Within PBE+D3(BJ), a 2D sheet of TiNiCl<sub>6</sub> (space group R3, rhombohedral) (layer count 1) is found to have a maximum atom-resolved spin moment of 1.421 μB.